Computed values

Sr2PdPt3Sb4 in P-4m2, neutral Sb on the Sr site (Sb(Sr)), 30-atom cell, from the pure elements by GGA-PBEsol => E_f 2.7 eV
Pt2NiAgCu8 in P2/m, neutral Cu on the Pt site (Cu(Pt)), 24-atom cell, from the pure elements by HSE (remark: doubtful: it includes the strain energy of another functional's geometry) => E_f 0.4 eV
SnSi13 in I-4m2, neutral Si vacancy defect (Vac(Si)) (site 3 of 7), 28-atom cell, Sn-rich by optB88-vdW (remark: doubtful: it includes the strain energy of another functional's geometry) => E_f 2.7 eV
MgFe3C in Pm-3m, neutral Mg vacancy defect (Vac(Mg)), 35-atom cell, from the pure elements by MACE-MPA-0 (machine-learned potential) => E_f 2.1 eV
GaAl3P3As in Amm2, neutral Ga on the As site (Ga(As)), 32-atom cell, from the pure elements by TM (remark: doubtful: it includes the strain energy of another functional's geometry) => E_f 2.9 eV
SrPbTeO6 in P312, neutral O vacancy defect (Vac(O)), 27-atom cell, from the pure elements by DFT-LDA (remark: doubtful: it includes the strain energy of another functional's geometry) => E_f 3.0 eV
Sc5As4Se in I4/m, neutral Sc vacancy defect (Vac(Sc)) (next to 5 As and 1 Se), 30-atom cell, from the pure elements by r²SCAN+SOC (remark: doubtful: it includes the strain energy of another functional's geometry) => E_f 4.1 eV
ScZrZn2 in P4/mmm, neutral Sc vacancy, 32-atom cell, from the pure elements by HSE (remark: doubtful: it includes the strain energy of another functional's geometry) => E_f 2.4 eV
Pt3Ni in P-6m2, neutral Ni vacancy defect (Vac(Ni)), 36-atom cell, Pt-rich by HSE (remark: doubtful: it includes the strain energy of another functional's geometry) => E_f 1.0 eV
β-Mn-type Pd3Ag2S, neutral S on the Pd site (S(Pd)), 24-atom cell, from the pure elements by MACE-MPA-0 (machine-learned potential) => E_f 1.2 eV
Rh2Ni5Al7 in P2/m, neutral Al on the Ni site (Al(Ni)) (site 2 of 3), 28-atom cell, from the pure elements by MACE-MPA-0 (machine-learned potential) => E_f 1.6 eV
Zr5Ge3 in Fmmm, neutral H in an interstitial position (H(i)), 32-atom cell, Ge-rich by r²SCAN => E_f -1.2 eV
Co2AlGe2 in P-3m1, neutral N in an interstitial position (N(i)), 30-atom cell, from the pure elements by DFT-LDA (remark: doubtful: it includes the strain energy of another functional's geometry) => E_f 0.7 eV
Mg3Cd5S8 in R3m, neutral Mg vacancy (site 2 of 3), 48-atom cell, from the pure elements by PET-OMat-S+D3(BJ) (machine-learned potential) => E_f 5.7 eV
Sn2Se3Te in Pm, neutral Te on the Sn site (Te(Sn)) (next to 5 Se and 1 Te), 24-atom cell, from the pure elements by rVV10 (remark: doubtful: it relaxed to a cell whose proportions differ from the given one's by over 8%) => E_f 0.8 eV
Mg2FePd9 in P4/mmm, neutral Mg on the Pd site (Mg(Pd)) (site 3 of 4), 48-atom cell, from the pure elements by BEEF-vdW (remark: doubtful: it includes the strain energy of another functional's geometry) => E_f -0.8 eV
Ba2SrAu6 in P-31m, neutral Sr on the Ba site (Sr(Ba)), 27-atom cell, from the pure elements by r²SCAN+D4 => E_f 0.1 eV
CaTiIr2Ge in I-4m2, neutral Ir vacancy defect (Vac(Ir)), 25-atom cell, from the pure elements by optB88-vdW (remark: doubtful: it includes the strain energy of another functional's geometry) => E_f 2.2 eV
MgRuNiGa in Pmmm, neutral Ru-on-Mg antisite, 32-atom cell, from the pure elements by r²SCAN => E_f 0.9 eV
BaCuAs in P213, neutral O interstitial, 24-atom cell, from the pure elements by HSE (remark: doubtful: it includes the strain energy of another functional's geometry) => E_f -1.7 eV
Hf2NbTe6, neutral Te vacancy (next to 3 Hf) in a sheet, 27-atom cell, from the pure elements by HSE (remark: doubtful: it includes the strain energy of another functional's geometry) => E_f 2.0 eV
Fe3Co5 in R-3m, neutral Co vacancy defect (Vac(Co)) (next to 8 Co), 32-atom cell, Fe-rich by r²SCAN => E_f 1.5 eV
Ta2NbW3 in Cmmm, neutral Ta on the Nb site (Ta(Nb)), 36-atom cell, from the pure elements by DFT-LDA (remark: doubtful: it includes the strain energy of another functional's geometry) => E_f -0.1 eV
Hf3Zr4N7 in R3, neutral Zr vacancy defect (Vac(Zr)) (site 1 of 2), 28-atom cell, from the pure elements by HSE (remark: doubtful: it includes the strain energy of another functional's geometry) => E_f 2.1 eV